First-principles data

crystal & symmetry & case & functional & remark & result \\
\hline
(111)-oriented polar orthorhombic ZrO2 (space group Pca2_1) between short-circuited (0001)-oriented rhenium electrodes & - & thickness 6 cation layers, hcp-Re strained to the film's in-plane lattice, single domain, abrupt interfaces, cubic fluorite as the polarization reference & TASK on r²SCAN+rVV10 geometries & the same calculation in HSE06 missed its lab check & E_C − E_F at the interface that the polarisation points away from 1.69 eV; n-type Schottky barrier with polarisation pointing towards the interface 1.43 eV; p-type SBH (polarization away from the interface) 3.40 eV; hole barrier height for polarization directed toward the interface 3.66 eV \\
the reaction SiBr(CH3)2* → SiBrCH3* + CH3* on W(110) & - & - & RPBE//rev-vdW-DF2 & not checked against measurements & reaction energy for separately adsorbed reactants and products 0.25 eV \\
SiO2 on the polar faces of GaN & - & N atom (bonded to 1 Si at 1.83 Å and 3 Ga at 1.93 to 1.96 Å; 3.1 Å from the defect's centre; 0.7 Å into the GaN from the interface at the N face (000-1) of GaN) at an N dangling bond (backed by three Ga) with O in place of the N (charge 0; 1.1 Å into the GaN from the interface at the N face (000-1) of GaN) in a stack & r²SCAN ΔSCF on HSE06 geometries & atoms' shifts narrowly missed their lab check; one small model of the interface & defect-induced shift in the N 1s binding energy of the same atom 0.09 eV \\
cubic OsSi & Pm-3m & freestanding NW (wire axis ∥ [111], D = 0.87 nm), 24-atom Os12Si12 repeat unit, axial transport at 300 K, atomic-sphere projection & r²SCAN & another spin state competes & fraction of the ballistic conductance carried by undercoordinated atoms 84.0 % \\
non-crystalline Ga-Zn oxide of metal composition Ga:Zn = 5:1 & - & O atom (bonded to 3 Ga; 3.79 Å from the defect) at interstitial H (charge +1; as a hydroxyl; nearest metals Ga at 2.4 Å, Ga at 2.4 Å, Ga at 2.4 Å, Ga at 2.5 Å and Ga at 2.9 Å) & HSE06 on r²SCAN geometries & such values missed their lab check; a learned potential made the glass & ¹⁷O NMR quadrupolar coupling parameter C_Q 5.29 MHz \\
Ir & Fm-3m & randomly placed W atoms on Ir sites, 12.0 per 100 lattice sites & PBEsol & - & d_min(W–W) 2.69 Å; smallest separation between any tungsten atom and its nearest iridium neighbour 2.62 Å; d_min(Ir–Ir) 2.65 Å \\
clean Si(001)-(2×1) surface & - & reaction B(CH3)3(g) → B(CH3)2* + CH3* (dissociative adsorption; the two halves go to the two atoms of one dimer) at whichever two nearby dimer atoms give the lowest path (bare Si and bare Si), computational cell spanning 2.36 nm^2 & transition-state theory on rev-vdW-DF2//r²SCAN+rVV10 & r2SCAN+rVV10 missed its lab check on barriers & log10 of the rate constant (s⁻¹) for reaction from the adsorbed state at 800 °C 10.9; log10 of the rate constant (s⁻¹) for reaction from the adsorbed state at 1000 °C 11.0 \\
reaction H2* + Cl* → HCl* + H* on Si-terminated TaSi2(10-12) precovered with 9.2 Cl per nm² & - & periodic surface cell of 1.53 square nanometres & rev-vdW-DF2 & the layer has a lower arrangement that the search missed; the surface itself rearranges; may include a further rebuilding of the surface; the layer is metastable & d(H–H) at the saddle point for the bond being cleaved 1.02 Å; H-Cl bond length in the transition state (forming bond) 1.57 Å; imaginary frequency of the transition state (magnitude, rigid slab) 530 1/cm; net charge on the adsorbate at the saddle point (Bader partitioning) -0.48 e; ZPE correction to the forward barrier 0.01 eV \\
non-crystalline Ga-Zn oxide of metal composition Ga:Zn = 1:1 & - & O atom (bonded to 1 Ga and 2 Zn; 3.06 Å from the defect) at interstitial H (charge -1; as H on metal; nearest metals Zn at 1.6 Å, Zn at 1.8 Å, Ga at 2.9 Å, Zn at 3.2 Å and Zn at 3.3 Å) & r²SCAN & such values missed their lab check; a learned potential made the glass; usually not the lowest form at this charge & ¹⁷O NMR quadrupolar coupling parameter C_Q 3.55 MHz; EFG asymmetry parameter η 0.72 \\
β-Si3N4(0001) (6.0 OH/nm², 6.0 NH/nm²) after uptake of 0.7 HCl/nm² & - & in-plane supercell area: 1.50 nm2 & r²SCAN+rVV10 & the starting surface has a lower form & mean Bader charge (added Cl held by hydrogen bonds alone) -0.73 e \\
SiC & F-43m & Si on C's site at the C core of the Lomer edge dislocation, Burgers vector 1/2⟨110⟩, line along ⟨110⟩, glide plane (001), core structure: 5/7 ring, one defect per 12.3 Å of line & r²SCAN & this method missed its lab check in Si; the crystal between the cell's cores is strongly sheared & defect–dislocation interaction energy at defect charge q = 0, with attraction counted as positive 2.19 eV; defect–dislocation interaction energy at defect charge q = +1, with attraction counted as positive 2.34 eV \\
(101) surface of α-cristobalite SiO2 with 4.9 Q³ silanols/nm² & - & band of the antisymmetric C-H stretch of CH3 bonded to Hf (2 modes per cell) at the reacting site after the step O-H* + HfCp2Me2 → O-Hf(C5H5)2Me* + CH4, slab model with a cell area of 1.6 nm² & PBEsol & such values missed their lab check in r2SCAN+rVV10; the product may have lower forms & intensity-weighted average harmonic wavenumber 3018 1/cm \\
Al7BN8 & Cm & interstitial Ni, an ordered alloy, with the pure elements as reservoirs & HSE06 & a lower state may be missing; a hybrid suits this metal reservoir poorly; not checked against measurements & defect formation energy with E_F halfway between the VBM and CBM 1.93 eV; energetically most favorable charge state, Fermi level halfway between VBM and CBM 0.00 e; formation energy at the VBM for charge state +2 -0.80 eV; formation energy at the VBM for charge state +1 -0.39 eV; formation energy at the VBM for charge state 0 1.93 eV; formation energy at the VBM for charge state -2 11.47 eV \\
pristine Ta(110) & - & surface Ta atom (bonded to 10 Ta, and to 2 N of the adsorbate; 0.1 Å below the adsorbate-free surface's top heavy atom; one of 2 alike) beside reacted N2O (split into N2 (on Ta) and O (on Ta)), adsorption density 0.81 nm⁻² & RPBE ΔSCF on r²SCAN+rVV10 geometries & other products may be lower & Ta 4f7/2 BE (vs. E_F, one-point calibration to experiment) 22.11 eV; Ta 4f7/2 binding energy shift relative to the substrate peak 0.55 eV \\
amorphous 4:2:3 indium-gallium-zinc oxide & - & O atom (neighbours Zn at 1.98 Å (which has 4 O), Zn at 2.03 Å (4 O), In at 2.10 Å (3 O), In at 2.17 Å (4 O); 2.88 Å from the defect) at an O vacancy holding one H (charge 0; as H on metal; the missing O was bonded to 2 In and 1 Zn; nearest metals Zn at 1.8 Å, In at 1.8 Å, In at 3.3 Å, Ga at 3.5 Å and In at 3.5 Å) & LAK on r²SCAN geometries & a learned potential made the glass; it may ionize in a larger cell; this form is never the stable one in HSE06 & spin-up minus spin-down s-electron count in the atomic PAW sphere 0.008 electrons; p-orbital spin population in the atom's PAW sphere 0.064 electrons \\
solid CrF3 & R-3c & etch reaction CrF3(s) + 3 HCl(g) → CrCl3(g) + 3 HF(g) & ωB97M-V//r²SCAN+rVV10 & only r2SCAN+rVV10 has a lab check's verdict & overall reaction energy, normalised to the number of atoms removed 3.47 eV \\
HfF4 in the amorphous phase & - & ligand transfer F* + Al(CH3)3 → CH3* + AlF(CH3)2, which hands CH3 to a top Hf atom (originally bonded to 6 F), in-plane supercell area: 1.39 nm2 & HSE06-D3(BJ)//r²SCAN+rVV10 & r2SCAN+rVV10 missed its lab check on barriers; a higher saddle may lie on the way; a lower path may exist; a more strongly bound state lies off this path; one site of one small amorphous model & E_a,overall (largest rise from any state to a later one, incl. desorption) 1.76 eV \\
theta-Al2O3 & - & H_i-Hf_Al associate, charge +1, spin 1/2, on the Al site with 6 O at a mean 1.93 Å, about Cs symmetry, nucleus: Hf with 6 O at 2.02 to 2.22 Å and 1 H at 2.48 Å, part of the defect, 2.48 Å from the atom with the most spin & PBEsol on HSE06 geometries & hardly checked against measurements for such a metal; this charge is never the stable one; the orbital term is left out, and may be large; the isotropic part lacks core polarization & isotropic hyperfine coupling constant of ¹⁷⁷Hf 128 MHz; ¹⁷⁷Hf anisotropic hyperfine parameter b (A∥ = a + 2b) 7.84 MHz \\
non-crystalline In2O3 & - & O atom (bonded to 3 In; to 4 In without the defect; 2.84 Å from the defect) at an O vacancy with one H 3.8 Å away (charge -1; as H on metal; the missing O was bonded to 3 In; the metals nearest to the vacant site are In at 1.8 Å, In at 1.9 Å, In at 2.2 Å, In at 3.5 Å and In at 3.5 Å) & HSE06 on r²SCAN geometries & such values missed their lab check; a learned potential made the glass; it may ionize in a larger cell; metals trap two of the electrons, and in HSE06 such forms are almost never as stable as charge +1 & ¹⁷O NMR quadrupolar coupling parameter C_Q 5.23 MHz \\
non-crystalline InGaZnO4 formed by cooling at 3 kelvin per picosecond & - & O atom (bonded to 1 In, 1 Ga and 1 Zn; 3.00 Å from the defect) at an O vacancy with one H 3.4 Å away (charge -1; as H on metal; the missing O was bonded to 2 Ga and 2 Zn; the metals nearest to the vacant site are Zn at 1.3 Å, Zn at 1.6 Å, Ga at 2.3 Å, In at 2.8 Å and Ga at 3.2 Å) & r²SCAN & such values missed their lab check; a learned potential made the glass; it may ionize in a larger cell; metals trap two of the electrons, and in HSE06 such forms are almost never as stable as charge +1 & ¹⁷O NMR quadrupolar coupling parameter C_Q 5.30 MHz; EFG asymmetry parameter η 0.69 \\
zincblende Si0.5Ge0.5 & - & point defect Ag_Si, an ordered alloy, charge 0, spin 1/2, about Cs symmetry, nucleus: Si with 4 Ge at 2.37 to 2.41 Å, 2.37 Å from the atom with the most spin, mean of 2 alike & PBEsol on HSE06 geometries & not the lowest state that a search found; not HSE06's ground state; may be spin-contaminated; sensitive to the k-mesh; rough, as it's sensitive to the k-mesh; the isotropic part lacks core polarization & ²⁹Si isotropic hyperfine coupling constant -7.52 MHz; axial component b of the ²⁹Si hyperfine tensor (A∥ = a + 2b) -3.71 MHz \\
Aurivillius-phase SrBi2Ta2O9 & Cmc21 & P on O's site, on the 8b site with 1 Ta neighbours at a mean 1.89 Å & HSE06 & an unsure finite-size correction; the host's gap is unsure; not checked against measurements & transition level ε(7+/1−) measured from the VBM 3.23 eV; transition level ε(7+/1−) measured down from the CBM 0.53 eV \\
hydroxylated hexagonal La2O3(0001), with 10.0 OH per nm² & - & Cl atom (bonded to 2 La of the surface; accepting 2 H bonds from O) of reacted HCl (split into Cl (on La) and H (on O)), coverage 0.83 per nm² & r²SCAN on r²SCAN+rVV10 geometries & one of several forms of this termination; the surface is metastable, as it has a lower form; other products may be lower & Bader effective charge of chlorine in the ground state -0.80 e \\
near-interface V_Mo in a-HfO2/1L MoS2 & - & 3.1 Å into monolayer MoS2 from interface 2, site bonded to 6 S & HSE06+D3(BJ) & one site in one model; the carrier is trapped on other atoms nearby; not converged with the cell's size; a broken-symmetry spin state; this method missed its lab check & E(+2/+1) − E_v, 1L-MoS2 0.81 eV; ε(+2/+1) below the CBM of monolayer MoS2 1.31 eV; thermodynamic charge-state transition energy (+2/+1) measured from the valence band top of amorphous HfO2 1.73 eV; E_C − E_t (+2/+1, a-HfO2) 3.83 eV \\